Computed values

| crystal | symmetry | system | functional | remark | result |
|---|---|---|---|---|---|
| Ba3(O2)4 | P21/m, #11 | - | r2SCAN meta-GGA | - | formation energy per atom -1.67 eV per atom |
| Ru4Ir6Sb11Te9 | P1, #1 | - | r²SCAN+rVV10 | - | bulk modulus B0 127 GPa |
| Ir2Be2Zn | I4/mmm, #139 | - | r2SCAN meta-GGA | - | shear modulus μ 113 GPa; E-modulus 289 GPa |
| Zr2W3Re | R-3m | (01-15) surface | r2SCAN meta-GGA | - | WF 3.99 eV |
| Ti2Co2SnTe | I-42d | (103) surface, no spin | r2SCAN meta-GGA | - | γ_surf 1.96 J m⁻² |
| Zr7SnO16 | P1, #1 | missing O atom | the study of a defect in HSE06 (with r²SCAN's lattice and size correction) | - | donor ionisation energy EC − ED calculated with HSE06 1.96 eV; distance of the deepest anion-vacancy transition level from the closest band edge in HSE06 1.96 eV |
| Fe3CuAl4 | P4/mmm, #123 | (001) slab, slab: large | RPBE | - | adsorption energy of OH calculated with the RPBE functional -1.40 eV |
| LaZr3N5 | C2/m, #12 | - | r2SCAN meta-GGA | - | mass per unit volume 6.55 g/cc; formation energy with respect to competing phases 28 meV per atom; cohesive energy of the solid 6.79 eV per atom |
| RbKSnO3 | C2/c | - | r2SCAN meta-GGA | - | magnetization M 0.00 μB/atom |
| Ca6Au2Si9 | Fmm2, #42 | - | r2SCAN meta-GGA | - | bulk modulus B0 67 GPa |
| CrVO4-type TiSiO4 | - | - | r2SCAN meta-GGA | - | formation energy per atom -3.03 eV per atom |
| CuScNb7TcO21 | P1 | - | HSE06 hybrid DFT | - | calculated electronic band gap 2.06 eV |
| Sc2TaPd9 | P4/mmm | - | r2SCAN meta-GGA | - | formation energy per atom -0.77 eV per atom |
| Ce3Nb2Si3 | P63/mcm, #193 | - | r2SCAN meta-GGA | the magnetic order is undecided | magnetization M 0.25 μB/atom |
| BaTbMgFeO5 | P4mm | - | HSE06 hybrid DFT | 4f moments left out | maximum local moment m_max 3.78 Bohr magnetons; magnetization 0.00 T; min(E_non-FM) − EFM -175 meV per magnetic atom |
| NiAs-type IrSn | P63/mmc | (10-10) surface | the study of adsorption in HSE06+D4 (starting from r²SCAN's structures) | - | hydrogen adsorption energy E_ads at the HSE06-D4 level -0.87 eV; CO adsorption energy (HSE06+D4) -2.20 eV; ΔΔE_ads(H − CO) with the D4-corrected HSE06 hybrid functional 1.34 eV |